Simulation summary

According to r2SCANh, CaMg2N2 (P-3m1) has a net magnetic moment of 0.00 μB/atom.